Computed values

W5As4 (space group I4/m) by DFT (PBEsol) → lowest zone-center optical phonon frequency (negative if imaginary) 96.98 cm^-1
Ba3SrRh2H10 (space group Pmm2) by AM05 (remark: doubtful: it includes the strain energy of another functional's geometry) → ΔE_mix vs. I4mm Sr2RhH5 and I4mm Ba2RhH5 6.419 meV per atom
InAlBP3(110) slab (space group Pmn21), 10.5 Å film by DFT (r2SCAN) → VBM depth below vacuum 5.00 eV
HfRhPdSn (space group F-43m), neutral hafnium-site vacancy, 32-atom cell by HISS → N(E) within ~0.4 eV of E_F 0.433 states/eV per atom
U2PN2 (space group P-3m1), arsenic on the phosphorus site, 1 in 6 by PET-OMat-S (machine-learned potential) → substitution energy E_sub 0.45 eV
D022 VAl3 (space group I4/mmm), magnesium on the aluminum site (site 1 of 2), 1 in 27 by hybrid DFT (HSE06) → substitution energy E_sub 1.15 eV
ordered Bi2S0.5Te2.5 (space group P1) by HSE06+D3(BJ) → calculated largest eigenvalue gap in the neighborhood of the Fermi level 0.889 eV, calculated occupied-unoccupied gap 0.889 eV
Ba6PtNi(10-10) slab (space group P-31c), 13.2 Å film by N12 → work function Φ 2.06 eV
VZn3Pt5 (space group Imm2) by hybrid DFT (HSE06) → calculated energy gap 0.00 eV
SnGeSi10 (space group Pmm2), Pb substituting for Si (site 8 of 10), 1 in 20 by hybrid DFT (HSE06) (remark: doubtful: it includes the strain energy of another functional's geometry) → substitution energy E_sub 1.20 eV
Sr2Au6Ge3 (space group P31m), neutral strontium-site vacancy, 33-atom cell, from the pure elements by r2SCAN+SOC (remark: doubtful: it includes the strain energy of another functional's geometry) → defect formation enthalpy ΔH_f 3.62 eV
Al4N3P (space group P3m1) by DFT (PBEsol) → N(E) within ~0.4 eV of E_F 0.091 states/eV per atom